tetragonal Ta3TiRh2 (space group No. 99)
functional: HSE06 hybrid DFT
lowest q = 0 optical phonon frequency ν_opt (minus sign if imaginary): 81.78 cm⁻¹

rhombohedral Hg2Zn3S3Se2 (space group No. 160)
functional: GGA-PBEsol
lowest q = 0 optical phonon frequency ν_opt (minus sign if imaginary): 18.81 cm⁻¹

trigonal PdNi2InSb (space group No. 156)
functional: AM05
lowest q = 0 optical phonon frequency ν_opt (minus sign if imaginary): 91.16 cm⁻¹

tetragonal Ca4La4IrRu (space group No. 139), -0.5% biaxial strain in the (001) plane
functional: PET-OMat-S (machine-learned potential)
lowest q = 0 optical phonon frequency ν_opt (minus sign if imaginary): -34.47 cm⁻¹

tetragonal BaIn2Ga2 (space group No. 139)
functional: PET-OMat-S (machine-learned potential)
lowest q = 0 optical phonon frequency ν_opt (minus sign if imaginary): 50.75 cm⁻¹

monoclinic ScInW2N6 (space group No. 6), -2% biaxial strain in the (100) plane
functional: GGA-PBEsol
lowest q = 0 optical phonon frequency ν_opt (minus sign if imaginary): 50.83 cm⁻¹

CdZn3Se4 (space group R3m)
functional: BLYP
lowest q = 0 optical phonon frequency ν_opt (minus sign if imaginary): 29.96 cm⁻¹

cubic CdSiF6 (space group No. 225)
functional: HSE06 hybrid DFT
lowest q = 0 optical phonon frequency ν_opt (minus sign if imaginary): -47.91 cm⁻¹